First-principles data

Crystal & Space group & System & Functional & Remark & Result \\
\hline
Ge dangling bond back-bonded to three Ge atoms near the GeO$_{2}$/Ge(111) interface & - & 0.9 Å into the Ge from interface 2, total charge 0, reaction: Ge• + H2 → Ge-H + H & LC-ωPBE & one path at one site in one model; the released atom ends up bonded, not free; not checked against measurements & energy of the initial state with respect to the neutral dangling bond plus free H$_{2}$ 0.14 eV; energy at the top of the minimum-energy path relative to the unreacted neutral dangling bond and isolated H$_{2}$ 1.41 eV; FS energy referenced to the separated reactants, neutral dangling bond and gas-phase H$_{2}$ 0.61 eV \\
baddeleyite (ZrO$_{2}$) & - & complex formed by a germanium dopant on a zirconium site and a niobium dopant on a zirconium site, charge -2, spin 1/2, about C1 symmetry, nucleus: O with 1 Ge at 2.02 Å, 1 Zr at 2.05 Å and 1 Nb at 2.06 Å, 2.06 Å from the atom with the most spin & r2SCAN on HSE06 geometries & - & ¹⁷O nuclear quadrupole coupling e²Qq/h 2.13 MHz; net spin within the atom's Voronoi cell 0.034 electrons \\
amorphous SiO$_{2}$ surface model (OH coverage = 4.1 nm⁻²) & - & band of the bend of OH bonded to Si (mixed with the Si-O stretch of OH bonded to Si; motion of the slab's own bonds; one mode per cell) at the reacting site after the step O-H* + SiH2I2 → O-SiH2I* + HI, cell area 1.5 nm² & r2SCAN+rVV10 & one small patch, and a learned potential made the glass; the product may have lower forms & relative contribution of the named vibration to the band 41 % \\
NH2 adsorbed on Mo(321) precovered with 6.3 Br per nm² & - & 1.11 nm² cell & optB88-vdW//rev-vdW-DF2 & the same calculation in rev-vdW-DF2 missed its lab check on clean surfaces & formation energy (reference species: NH$_{3}$(g), H$_{2}$(g)) -1.20 eV; shift in adsorption energy vs. the clean surface (positive if weaker) 0.55 eV \\
bare AlN(10-10) & - & Cl atom (bonded to Si; one of 2 alike) of intact adsorbed SiHCl3, coverage 1.08 per nm² & PBEsol ΔSCF on r2SCAN+rVV10 geometries & not checked against measurements; partly dissociated, with a bond stretched by over 18%; at best metastable, as a reacted form is lower & Cl 2p3/2 core-level shift (CLS) from the line of Cl bound to Si in gas-phase SiHCl$_{3}$ -1.80 eV \\
IrSi & Pnma, orthorhombic & copper diffusion via vacancies, substitutional on the Si site, paired with a Si vacancy, b < a < c setting & PBEsol on r2SCAN geometries & the same calculation in r2SCAN missed its lab check & diffusion activation energy at constant vacancy concentration 0.54 eV \\
CoSi$_{2}$ & Fm-3m, cubic & chromium dopant on a cobalt site & optB86b-vdW on r2SCAN geometries & not checked against measurements & dissolution energy of Cr with elemental bulk Cr and Co as reference states 2.46 eV \\
amorphous oxide with a metal composition of In:Ga:Zn = 1:4:1 & - & O atom (bonded to 1 In and 2 Ga; 2.55 Å from the defect) at an O vacancy holding one H (charge -1; as H on metal; the missing O was bonded to 3 Ga; nearest metals Ga at 1.7 Å, Ga at 1.7 Å, Ga at 1.7 Å, Ga at 3.5 Å and Ga at 3.7 Å) & HSE06 on r2SCAN geometries & such values missed their lab check; a learned potential made the glass; metals trap two of the electrons, and in HSE06 such forms are almost never as stable as charge +1 & ¹⁷O C_Q 6.67 MHz \\